Calculated properties

* reaction MoCp2Cl* → MoCp2* + Cl* on Mo(110): harmonic transition-state theory on rev-vdW-DF2 (remark: this method missed its lab check on barriers; an adsorbate's ring lies on the surface, and has nearly left its metal) log₁₀ of the forward rate constant kf (s⁻¹) at 200 °C 11.3, log₁₀ of the forward rate constant kf (s⁻¹) at 300 °C 11.6, log₁₀ of the forward rate constant kf (s⁻¹) at 400 °C 11.7, base-10 logarithm of the per-site reverse rate constant in s⁻¹ at 300 °C and unit coverages 9.2
* H abstraction from adsorbed SiHOC(CH₃)(CHC(CH₃)(O)), giving SiOC(CH₃)(CHC(CH₃)(O))* + H*, on Ru(101̄1): harmonic transition-state theory on r2SCAN+rVV10//rev-vdW-DF2 (remark: the same calculation in rev-vdW-DF2 missed its lab check on barriers; the saddle is mainly another motion than the bond's breaking) log₁₀ of the forward rate constant kf (s⁻¹) at 200 °C 12.2, log₁₀ of the forward rate constant kf (s⁻¹) at 300 °C 12.3, log₁₀ of the forward rate constant kf (s⁻¹) at 400 °C 12.4, base-10 logarithm of the per-site reverse rate constant in s⁻¹ at 300 °C and unit coverages 5.8
* elementary step CH₃N(CH)CH₂CN(CH)CH₃* + * → CH₃N(C)CH₂CN(CH)CH₃* + H* on Co(0001): harmonic transition-state theory on optB88-vdW//rev-vdW-DF2 (remark: the same calculation in rev-vdW-DF2 missed its lab check on barriers; the program warned about an electronic state) log₁₀ of the forward rate constant kf (s⁻¹) at 200 °C 12.6, log₁₀ of the forward rate constant kf (s⁻¹) at 300 °C 12.8, log₁₀ of the forward rate constant kf (s⁻¹) at 400 °C 13.0, base-10 logarithm of the per-site reverse rate constant in s⁻¹ at 300 °C and unit coverages 7.4
* CNH* → CN* + H* step on the (101) face of Al/Cu-terminated θ-CuAl₂: harmonic transition-state theory on r2SCAN+rVV10//rev-vdW-DF2 (remark: the same calculation in rev-vdW-DF2 missed its lab check on barriers; a much lower path may exist) log₁₀ of the forward rate constant kf (s⁻¹) at 200 °C 4.1, log₁₀ of the forward rate constant kf (s⁻¹) at 300 °C 5.9, log₁₀ of the forward rate constant kf (s⁻¹) at 400 °C 7.3, base-10 logarithm of the per-site reverse rate constant in s⁻¹ at 300 °C and unit coverages 1.3
* AlH(CH₃)₂I* + Cu* → AlH(CH₃)I* + Cu(CH₃)* on η2-CuAl(001) (axes b < c < a) with mixed Al/Cu termination: harmonic transition-state theory on rev-vdW-DF2 (remark: this method missed its lab check on barriers) log10 of the forward reaction rate per site in s⁻¹ at unit coverages and 200 °C 5.3, log10 of the forward reaction rate per site in s⁻¹ at unit coverages and 300 °C 6.5, log10 of the forward reaction rate per site in s⁻¹ at unit coverages and 400 °C 7.3, base-10 logarithm of the per-site reverse rate constant in s⁻¹ at 300 °C and unit coverages 2.4
* SiCl₄* → SiCl₃* + Cl* on O-precovered, Si-terminated tetragonal WSi₂(112) (12.1 O/nm²), lateral cell area: 1.24 nm²: harmonic transition-state theory on rev-vdW-DF2 (remark: this method missed its lab check on clean surfaces' barriers; the surface itself rearranges; the barrier may be too high, as the path starts above the reactants' lowest state; the layer rearranges into a higher form than its reference, and a lower one may exist; may include a further rebuilding of the surface; the barrier may be too low, as DFT didn't follow the whole path; may be too fast, as any rise to the separated fragments isn't counted) log₁₀ of the forward rate constant kf (s⁻¹) at 200 °C -9.1, log₁₀ of the forward rate constant kf (s⁻¹) at 300 °C -5.2, log₁₀ of the forward rate constant kf (s⁻¹) at 400 °C -2.5
* the reaction Si3H8* → SiH3SiH2* + SiH3* on Co/Si-terminated CoSi(100) precovered with 1.9 (EtCp) per nm², 1.56 nm² cell: harmonic transition-state theory on optB88-vdW//rev-vdW-DF2 (remark: the same calculation in rev-vdW-DF2 missed its lab check on clean surfaces' barriers; it may split as it lands) log₁₀ of the forward rate constant kf (s⁻¹) at 200 °C 8.6, log₁₀ of the forward rate constant kf (s⁻¹) at 300 °C 9.3, log₁₀ of the forward rate constant kf (s⁻¹) at 400 °C 9.8
* Ir(CH₂CHCH₂)(CO)₂* → Ir(CH₂CHCH₂)(CO)* + CO* on Ir(100): harmonic transition-state theory on RPBE//rev-vdW-DF2 log₁₀ of the forward rate constant kf (s⁻¹) at 200 °C 12.2, log₁₀ of the forward rate constant kf (s⁻¹) at 300 °C 12.4, log₁₀ of the forward rate constant kf (s⁻¹) at 400 °C 12.4, base-10 logarithm of the per-site reverse rate constant in s⁻¹ at 300 °C and unit coverages 7.6
* reaction Al(CH3)* → Al* + CH3* on Al-terminated Al3Ti(110) precovered with 5.7 Al(CH3) per nm², lateral cell area: 1.4 nm²: harmonic transition-state theory on RPBE//rev-vdW-DF2 (remark: the layer has a lower arrangement that the search missed; the barrier may be too high, as the path starts above the reactants' lowest state; the saddle has no imaginary mode on a rigid slab; the search may have missed a lower arrangement of the layer) log₁₀ of the forward rate constant kf (s⁻¹) at 200 °C 5.1, log₁₀ of the forward rate constant kf (s⁻¹) at 300 °C 6.3, log₁₀ of the forward rate constant kf (s⁻¹) at 400 °C 7.2
* Al(CH₃)₂–H bond-breaking step AlH(CH₃)₂* → Al(CH₃)₂* + H* on Al-terminated Al₃Ta(110) with 8.6 CH₃O nm⁻² preadsorbed, lateral cell area: 1.4 nm²: harmonic transition-state theory on optB88-vdW//rev-vdW-DF2 (remark: the same calculation in rev-vdW-DF2 missed its lab check on clean surfaces' barriers; the surface itself rearranges; the layer rearranges into a higher form than its reference, and a lower one may exist; an adsorbed state may be short-lived; the layer has a lower arrangement that the search missed; the barrier may be too low, as DFT didn't follow the whole path) log₁₀ of the forward rate constant kf (s⁻¹) at 200 °C 6.2, log₁₀ of the forward rate constant kf (s⁻¹) at 300 °C 7.3, log₁₀ of the forward rate constant kf (s⁻¹) at 400 °C 8.0
* the reaction SiBr2* → SiBr* + Br* on Sc/Si-terminated ScSi(010) (axes c < a < b): harmonic transition-state theory on r2SCAN+rVV10//rev-vdW-DF2 (remark: the same calculation in rev-vdW-DF2 missed its lab check on barriers; no saddle was found on the path) log₁₀ of the forward rate constant kf (s⁻¹) at 200 °C 13.0, log₁₀ of the forward rate constant kf (s⁻¹) at 300 °C 13.1, log₁₀ of the forward rate constant kf (s⁻¹) at 400 °C 13.1, log₁₀ of the surface reaction probability per collision from the gas phase at 300 °C 0.0
* the reaction Al(CH3CH(CH2)CH3)3* + RuCl4* → Al(CH3CH(CH2)CH3)3Cl* + RuCl3* on Al/Ru-terminated RuAl(110): harmonic transition-state theory on r2SCAN+rVV10//rev-vdW-DF2 (remark: the same calculation in rev-vdW-DF2 missed its lab check on barriers; only an estimate, as no saddle converged; the slab's lower magnetic state isn't used; further bonds break past the saddle) log10 of the forward reaction rate per site in s⁻¹ at unit coverages and 200 °C -7.6, log10 of the forward reaction rate per site in s⁻¹ at unit coverages and 300 °C -3.9, log10 of the forward reaction rate per site in s⁻¹ at unit coverages and 400 °C -1.3, base-10 logarithm of the per-site reverse rate constant in s⁻¹ at 300 °C and unit coverages 7.4
* elementary step CHCCCHCHO* + * → CHCCCHCO* + H* on Rh(100): harmonic transition-state theory on RPBE//rev-vdW-DF2 log₁₀ of the forward rate constant kf (s⁻¹) at 200 °C 9.2, log₁₀ of the forward rate constant kf (s⁻¹) at 300 °C 9.9, log₁₀ of the forward rate constant kf (s⁻¹) at 400 °C 10.4, base-10 logarithm of the per-site reverse rate constant in s⁻¹ at 300 °C and unit coverages 6.0
* dissociation of adsorbed CHCCHCC into adsorbed CHCC and CHC on the Al-terminated NiAl(100) surface: harmonic transition-state theory on optB88-vdW//rev-vdW-DF2 (remark: the same calculation in rev-vdW-DF2 missed its lab check on barriers; the barrier may be too low, as DFT didn't follow the whole path) log₁₀ of the forward rate constant kf (s⁻¹) at 200 °C -1.7, log₁₀ of the forward rate constant kf (s⁻¹) at 300 °C 0.8, log₁₀ of the forward rate constant kf (s⁻¹) at 400 °C 2.6, base-10 logarithm of the per-site reverse rate constant in s⁻¹ at 300 °C and unit coverages 0.3
* reaction NiCp(NO)* → Ni(Cp)* + NO* on Al-terminated Ni2Al3(10-11): harmonic transition-state theory on r2SCAN+rVV10//rev-vdW-DF2 (remark: the same calculation in rev-vdW-DF2 missed its lab check on barriers; it probably has a faster way to split; only an estimate, as no saddle converged; further bonds break past the saddle) log₁₀ of the forward rate constant kf (s⁻¹) at 200 °C 8.8, log₁₀ of the forward rate constant kf (s⁻¹) at 300 °C 9.5, log₁₀ of the forward rate constant kf (s⁻¹) at 400 °C 10.0, base-10 logarithm of the per-site reverse rate constant in s⁻¹ at 300 °C and unit coverages -13.0, log₁₀ of the surface reaction probability per collision from the gas phase at 300 °C 0.0
* surface reaction SiHCl₃(a) → SiHCl₂(a) + Cl(a) on the Si termination of TaSi₂(101̄2) in the presence of 11.8 preadsorbed Si atoms per nm², lateral cell area: 1.53 nm²: harmonic transition-state theory on r2SCAN+rVV10//rev-vdW-DF2 (remark: the same calculation in rev-vdW-DF2 missed its lab check on clean surfaces' barriers) log₁₀ of the forward rate constant kf (s⁻¹) at 200 °C 4.9, log₁₀ of the forward rate constant kf (s⁻¹) at 300 °C 6.2, log₁₀ of the forward rate constant kf (s⁻¹) at 400 °C 7.1, base-10 logarithm of the per-site reverse rate constant in s⁻¹ at 300 °C and unit coverages -3.8, log₁₀ of the surface reaction probability per collision from the gas phase at 300 °C -5.7